Calculated properties

K$_5$Tl(CO$_3$)Se$_3$ [P-1]; DFT-r2SCAN; formation energy: -1.5 eV per atom
Y$_2$HfO$_5$ [Cmcm]; DFT-r2SCAN; electrons per atom (filled shells, Y 4d): 1.2; band centre from the valence band top (filled shells, Y 4d): -2.12 eV; electrons per atom (filled shells, Hf 5d): 1.7; band centre from the valence band top (filled shells, Hf 5d): -2.59 eV; electrons per atom (filled shells, O 2p): 4.9; band centre from the valence band top (filled shells, O 2p): -1.62 eV
K2TlPaS4 [P2/m]; r²SCAN+rVV10 shifted to the HSE06 gap; calculated onset above band gap: 0.71 eV; onset of direct absorption at 10 per μm: 3.31 eV; direct absorption at 589 nm: 0.00 per μm; efficiency of an ideal solar cell 0.5 μm thick by direct absorption: 7.7 %
Mg$_5$CdS$_6$ [C2/m]; DFT-r2SCAN; bulk over shear modulus: 1.52; longitudinal sound speed: 6.79 km/s; transverse sound speed: 4.02 km/s; mean sound speed: 4.45 km/s; Debye temperature: 505 K; minimum lattice thermal conductivity: 1.2 W/(m K)
Cu$_2$GeF$_8$ [C2/m]; r²SCAN+rVV10; volume: 12 Å³ per atom
Rb2(AsF6)Br [C2/m]; r²SCAN shifted to the HSE06 gap; refractive index at long wavelengths: 1.48; electronic permittivity: 2.20; refractive index at 589 nm: 1.50; birefringence at long wavelengths: 0.015; birefringence at 589 nm: 0.016; Abbe number: 50
RbKCuF$_4$ [Cmcm]; DFT-r2SCAN; net magnetic moment: 0.1 μB per atom
Ca$_2$Pt$_5$Cu$_2$In [P4/mbm]; DFT-r2SCAN; states at Fermi level with spin-orbit coupling: 0.41 per eV per atom
YRe$_4$B$_4$ [P4$_2$/nmc]; DFT-r2SCAN; states at Fermi level with spin-orbit coupling: 0.61 per eV per atom
Ca$_6$AgIn [I4/mmm]; DFT-r2SCAN; formation energy: -0.2 eV per atom
YNiZnSi$_2$ [I-4m2]; DFT-r2SCAN; formation energy: -0.7 eV per atom
LiRhS$_2$ [P-3m1]; DFT-r2SCAN; volume: 16 Å³ per atom
KMgAlH$_6$ [P312]; DFT-r2SCAN; electron mass (in the ab plane): 0.67 m_e; electron mass (along c): 0.35 m_e
TiV$_3$Ge$_2$C$_2$ [P3m1]; DFT-r2SCAN; mean Bader basin volume (Ti): 9.1 Å³; mean Bader basin volume (V): 9.0 Å³; mean Bader basin volume (Ge): 19.0 Å³; mean Bader basin volume (C): 11.3 Å³
Mg$_3$In$_{12}$Sn [P4/mmm]; DFT-r2SCAN; mean Bader charge (Mg): 1.43 e; mean Bader charge (In): -0.35 e; mean Bader charge (Sn): -0.10 e
Sc$_4$GaPSe$_2$ [P2/m]; DFT-r2SCAN; unscreened plasma energy of free electrons: 2.60 eV; least unscreened plasma energy over polarisations: 2.41 eV; lowest plasmon: 17.64 eV; sunlight absorbed by an opaque piece: 56 %; daylight through a 10 nm film: 41 %; width of hyperbolic range: 0.00 eV
USb$_2$O$_6$ [C2/m]; r²SCAN+rVV10; hole mass (at 19° from [10−1]): 0.63 m_e; hole mass (along b): 1.2 m_e; hole mass (at 31° from [101]): 1.9 m_e
Mg2Ag9Zn [P4/mmm]; DFT-r2SCAN; states at the Fermi level: 0.29 per eV per atom
LiSrBO$_3$ [P2$_1$/c]; DFT-r2SCAN; electron mass (at 4° from a): 0.51 m_e; electron mass (along b): 0.58 m_e; electron mass (at 4° from the normal to the ab plane): 0.62 m_e
ZrZnGe [Pnma]; DFT-r2SCAN; mean Bader charge (Zr): 1.34 e; mean Bader charge (Zn): -0.18 e; mean Bader charge (Ge): -1.15 e
AgNiIrF$_6$ [P-31c]; r²SCAN+U; bulk modulus: 57 GPa
La2Au6Si3 [P-62m]; DFT-r2SCAN; absorption of a small sphere in water (400 to 700 nm): 19 μm²/μm³; absorption of a small sphere in water (700 to 1350 nm): 5.9 μm²/μm³
Mn3Cr(PO4)6 [R3]; r²SCAN+U; elastic constant (C15): 6.0 GPa
La$_2$CuAs$_3$O [Pnma]; DFT-r2SCAN; states at the Fermi level: 0.10 per eV per atom